Computed values

Task: estimate the r2SCAN result for FeGe16Si6O44(PO4) [C2].
Answer: volumetric mass density 3.79 g/cm3, formation energy with respect to competing phases 72 meV/atom and cohesive energy 5.33 eV per atom

Task: estimate the r2SCAN result for Ti9W11N20 [Pm].
Answer: volumetric mass density 11.53 g/cm3, cohesive energy 6.74 eV per atom and electronic DOS g(E_F) 0.125 per eV per atom

Q: What does r2SCAN give for Hg4Hf5N4 [R-3m]?
A: The volumetric mass density is 13.70 g/cm3, the formation energy with respect to competing phases is 177 meV/atom, the cohesive energy is 5.10 eV per atom and the electronic DOS g(E_F) is 0.28 per eV per atom.

Task: estimate the r2SCAN result for Y2Al25N27 [Imm2].
Answer: volumetric mass density 3.46 g/cm3, formation energy with respect to competing phases 120 meV/atom and cohesive energy 5.75 eV per atom

Task: estimate the r2SCAN result for Sc4SeS5 [C2/m].
Answer: volumetric mass density 3.14 g/cm3, formation energy with respect to competing phases 95 meV/atom and cohesive energy 5.39 eV per atom

Task: estimate the r2SCAN result for CsCl-type cobalt monosilicide.
Answer: volumetric mass density 6.85 g/cm3, formation energy with respect to competing phases 154 meV/atom, cohesive energy 5.02 eV per atom and electronic DOS g(E_F) 0.29 per eV per atom
Experimentally, CoSi (P213) has a density of 6.56 g/cm³ (300 K).

Task: estimate the r2SCAN result for SrTa2Sb2O9 [R32].
Answer: volumetric mass density 5.99 g/cm3, formation energy with respect to competing phases 89 meV/atom and cohesive energy 5.99 eV per atom

Task: estimate the r2SCAN result for Ge5O(AsO4)6 [R-3].
Answer: volumetric mass density 3.97 g/cm3, formation energy with respect to competing phases 15 meV/atom and cohesive energy 4.45 eV per atom

Q: What does r2SCAN give for farringtonite (tribasic magnesium phosphate)?
A: The volumetric mass density is 2.76 g/cm3, the formation energy with respect to competing phases is -52 meV/atom and the cohesive energy is 5.52 eV per atom.
Measurements on Mg3(PO4)2 (P21/c) find a density of 2.74 g/cm³ (farringtonite, measured specific gravity).

Task: estimate the r2SCAN result for CuSi2P3 [Cc].
Answer: volumetric mass density 3.30 g/cm3, formation energy with respect to competing phases -100 meV/atom and cohesive energy 4.17 eV per atom

Q: What does r2SCAN+rVV10 give for PdBi2 [Pa-3]?
A: The volumetric mass density is 11.40 g/cm3, the formation energy with respect to competing phases is 23 meV/atom, the cohesive energy is 3.38 eV per atom and the electronic DOS g(E_F) is 0.36 per eV per atom.
When PdBi2 (froodite, C2/m) is measured, the density is 11.5 g/cm³ (synthetic, measured).

Q: What does r2SCAN give for Rb4Nb9O16 [C2/m]?
A: The volumetric mass density is 5.81 g/cm3, the formation energy with respect to competing phases is 31 meV/atom, the cohesive energy is 6.15 eV per atom and the electronic DOS g(E_F) is 0.19 per eV per atom.

Task: estimate the r2SCAN result for PrIrSi [I41md].
Answer: volumetric mass density 9.39 g/cm3 and electronic DOS g(E_F) 0.423 per eV per atom

Task: estimate the PBEsol result for RhAu2Hg2Cd3 [C2/m].
Answer: volumetric mass density 12.88 g/cm3 and electronic DOS g(E_F) 0.41 per eV per atom

Q: What does r2SCAN give for monoclinic hafnium dioxide [P21/c]?
A: The volumetric mass density is 10.10 g/cm3, the formation energy with respect to competing phases is -389 meV/atom and the cohesive energy is 7.82 eV per atom.
When it is measured, the density is 10.3 g/cm³ (monoclinic, powder) and the cohesive energy is 7.6959 eV per atom (monoclinic, 0 K).

Q: What does r2SCAN give for Li2GaRhTi2O8 [P212121]?
A: The volumetric mass density is 4.75 g/cm3, the formation energy with respect to competing phases is 11 meV/atom and the cohesive energy is 5.59 eV per atom.